{"formula": "Mn2Ir", "sg": "Cmcm", "xc": "r2SCAN", "elastic shear modulus [GPa]": 102, "Young's modulus E [GPa]": 251}
{"formula": "SrGaGe", "sg": "P6_3/mmc", "xc": "r2SCAN", "elastic shear modulus [GPa]": 40, "Young's modulus E [GPa]": 95}
{"formula": "Y4Au3Ge", "sg": "Pmm2", "xc": "r2SCAN", "elastic shear modulus [GPa]": 31, "Young's modulus E [GPa]": 82}
{"formula": "CdInAsS", "sg": "Pmn21", "xc": "r2SCAN", "elastic shear modulus [GPa]": 23, "Young's modulus E [GPa]": 60}
{"formula": "Rh4Pd2In2C", "sg": "I4/mmm", "xc": "r2SCAN", "elastic shear modulus [GPa]": 65, "Young's modulus E [GPa]": 175}
{"formula": "TmAu2", "sg": "I4/mmm", "xc": "r2SCAN", "elastic shear modulus [GPa]": 46, "Young's modulus E [GPa]": 123}
{"formula": "Ca5VO6", "sg": "C2/m", "xc": "r2SCAN+U", "elastic shear modulus [GPa]": 85, "Young's modulus E [GPa]": 208}
{"formula": "Y4AgHg3", "sg": "I4/mmm", "xc": "r2SCAN+rVV10", "elastic shear modulus [GPa]": 33, "Young's modulus E [GPa]": 86}
{"formula": "dmitryivanovite (monocalcium aluminate)", "xc": "PBEsol", "elastic shear modulus [GPa]": 45, "Young's modulus E [GPa]": 115}
{"formula": "Fe2Co5", "sg": "C2/m", "xc": "r2SCAN", "elastic shear modulus [GPa]": 112, "Young's modulus E [GPa]": 284}
{"formula": "Ca4Nb2O9", "sg": "P-3c1", "xc": "r2SCAN", "elastic shear modulus [GPa]": 53, "Young's modulus E [GPa]": 141}
{"formula": "BaAu2GeSe4", "sg": "C2221", "xc": "r2SCAN+rVV10", "elastic shear modulus [GPa]": 14, "Young's modulus E [GPa]": 36}
{"formula": "wurtz-stannite Li2CdSnS4", "xc": "r2SCAN", "elastic shear modulus [GPa]": 16, "Young's modulus E [GPa]": 43}
{"formula": "Zr3RuO", "sg": "Cmcm", "xc": "r2SCAN", "elastic shear modulus [GPa]": 74, "Young's modulus E [GPa]": 193}
{"formula": "Ca2LaZn", "sg": "I4/mmm", "xc": "r2SCAN+rVV10", "elastic shear modulus [GPa]": 18, "Young's modulus E [GPa]": 44}
{"formula": "YPt2Si", "sg": "Pnma", "xc": "r2SCAN", "elastic shear modulus [GPa]": 56, "Young's modulus E [GPa]": 149}
{"formula": "CaPd2Al", "sg": "P6_3/mmc", "xc": "r2SCAN", "elastic shear modulus [GPa]": 33, "Young's modulus E [GPa]": 84}
{"formula": "Hf2VIr3", "sg": "R-3m", "xc": "r2SCAN", "elastic shear modulus [GPa]": 112, "Young's modulus E [GPa]": 293}
{"formula": "LaZrPt", "sg": "P4/nmm", "xc": "r2SCAN+D4", "elastic shear modulus [GPa]": 25, "Young's modulus E [GPa]": 70}
{"formula": "As16S17", "sg": "P1", "xc": "r2SCAN+rVV10", "elastic shear modulus [GPa]": 6, "Young's modulus E [GPa]": 15}
{"formula": "barium hexagallate (BaGa12O19)", "xc": "r2SCAN+rVV10", "elastic shear modulus [GPa]": 92, "Young's modulus E [GPa]": 239}
{"formula": "SrV3O8", "sg": "C2/c", "xc": "r2SCAN+U", "elastic shear modulus [GPa]": 36, "Young's modulus E [GPa]": 92}
{"formula": "YNi4B", "sg": "P6/mmm", "xc": "r2SCAN", "elastic shear modulus [GPa]": 83, "Young's modulus E [GPa]": 216}
{"formula": "TbAgOSe", "sg": "P4/nmm", "xc": "r2SCAN", "elastic shear modulus [GPa]": 40, "Young's modulus E [GPa]": 103}
{"formula": "NiFeNbO4F2", "sg": "Pm", "xc": "r2SCAN+U", "elastic shear modulus [GPa]": 71, "Young's modulus E [GPa]": 186}
{"formula": "V4AlSn", "sg": "P3m1", "xc": "r2SCAN", "elastic shear modulus [GPa]": 65, "Young's modulus E [GPa]": 165}
{"formula": "TiPN3", "sg": "C2/c", "xc": "r2SCAN", "elastic shear modulus [GPa]": 142, "Young's modulus E [GPa]": 355}
{"formula": "CaCd2Te3", "sg": "Cc", "xc": "r2SCAN+rVV10", "elastic shear modulus [GPa]": 7, "Young's modulus E [GPa]": 21}
{"formula": "InSCl", "sg": "P21/c", "xc": "r2SCAN+rVV10", "elastic shear modulus [GPa]": 14, "Young's modulus E [GPa]": 37}
{"formula": "ScHfSn", "sg": "P4/nmm", "xc": "PBEsol", "elastic shear modulus [GPa]": 35, "Young's modulus E [GPa]": 92}
{"formula": "Sc6FeSb2", "sg": "P-62m", "xc": "r2SCAN", "elastic shear modulus [GPa]": 45, "Young's modulus E [GPa]": 113}
{"formula": "Mg2VWO6", "sg": "P1", "xc": "r2SCAN+U", "elastic shear modulus [GPa]": 96, "Young's modulus E [GPa]": 247}